dipotassium tetrabromopalladate in P4/mmm, no. 123 was studied in r2SCAN, where its magnetic moment equals 0.00 μB per atom.
Within r2SCAN, lithium lutetium beryllium arsenide (LiLuBeAs2) in P3m1, no. 156 is found to have a magnetic moment of 0.00 μB per atom.
iron nickel germanide (FeNiGe) in P-62m, no. 189 was studied in r2SCAN, where its magnetic moment equals 0.00 μB per atom.
Within r²SCAN+rVV10, Cs5Rb3Eu4Cl16 in Pmc21 (remark: the magnetic order is undecided) is found to have a magnetic moment of 1.00 μB per atom.
Within r2SCAN, TaPt2Zn intermetallic in I4/mmm, no. 139 is found to have a magnetic moment of 0.18 μB per atom.
Within r2SCAN, L21 Co2ScSi is found to have a magnetic moment of 0.00 μB per atom.
ScIn3 intermetallic in I4/mmm, no. 139 was studied in r2SCAN, where its magnetic moment equals 0.00 μB per atom.
Within PBE, hafnium indium nitride (Hf3InN) in Pm-3m, no. 221 is found to have a magnetic moment of 0.00 μB per atom.
Within r2SCAN, LaAsO4 in I41/a is found to have a magnetic moment of 0.00 μB per atom.
Within r²SCAN+rVV10, cobalt rhodium selenide (CoRh2Se4) in Cm, no. 8 is found to have a magnetic moment of 0.00 μB per atom.
scandium thorium sulfide (ScThS3) in Cmcm, no. 63 was studied in r²SCAN+rVV10, where its magnetic moment equals 0.00 μB per atom.
Within PBEsol, Hf3GeN in Cmcm, no. 63 is found to have a magnetic moment of 0.00 μB per atom.
divanadium pentoxide in Cc, no. 9 was studied in r2SCAN, where its magnetic moment equals 0.00 μB per atom.
CuSO4·H2O in C2/c, no. 15 was studied in r²SCAN+rVV10 (remark: the magnetic order is undecided), where its magnetic moment equals 0.00 μB per atom.
Cs3SbBr6 in R-3c, no. 167 was studied in r²SCAN+rVV10, where its magnetic moment equals 0.00 μB per atom.
La2Cu2Tl intermetallic in P4/mbm, no. 127 was studied in r2SCAN, where its magnetic moment equals 0.00 μB per atom.
Within PBE, TaCu3Se2S2 in Cmm2, no. 35 is found to have a magnetic moment of 0.00 μB per atom.
Within r2SCAN, NdRe2Si2B in P4/mmm (remark: 4f moments left out) is found to have a magnetic moment of 0.00 μB per atom.
Within r²SCAN+U, manganese orthotitanate in Fddd, no. 70 is found to have a magnetic moment of 0.00 μB per atom. Experiment gives Mn2TiO4 (inverse spinel, Fd-3m) a saturation moment per atom of 0.071 μB (0 K).
lithium metaborate in C2/c, no. 15 was studied in r²SCAN+rVV10, where its magnetic moment equals 0.00 μB per atom.
V4Si2O11 in P1 was studied in r²SCAN+U, where its magnetic moment equals 0.24 μB per atom.
thallium vanadium bromide (Tl4VBr6) in Im-3m, no. 229 was studied in r²SCAN+U+rVV10, where its magnetic moment equals 0.00 μB per atom.
lanthanum metaborate in R3, no. 146 was studied in r2SCAN, where its magnetic moment equals 0.00 μB per atom.
potassium chromium sulfide (KCr3S5) in C2/m, no. 12 was studied in r2SCAN (remark: the magnetic order is undecided), where its magnetic moment equals 0.00 μB per atom.